Crystal; Case; Functional; Remark; Result
Cl-substituted a-HfO₂ that started with 6.7 OH per nm², with 1.7 Cl per nm² replacing OH; recoil ejection of HfCl from the surface, HfCl kicked as a unit along the outward surface normal, shared ligands included, bound by 6 Hf-O and 1 Cl-Hf bonds, Hf 3.57 Å below the topmost atom, 1.19 nm² supercell, T = 0 K; r²SCAN; "not checked against measurements; a learned potential made the glass"; unrelaxed binding energy of HfCl (cost of removal as a neutral unit, all atoms fixed) 22.00 eV
Si(111) with an on-top H monolayer (one per top Si) plus an additional 5.2 HF per nm²; recoil ejection of H from the surface, momentum imparted along the outward normal to H lying 1.44 Å below the uppermost atom and held to the surface by 1 H-Si bond, 1.15 nm² surface cell at 0 K; r2SCAN+rVV10 on r2SCAN geometries; the same calculation in r2SCAN missed its lab check on differences between elements' cohesive energies; frozen-geometry removal energy E_rem of neutral H 3.72 eV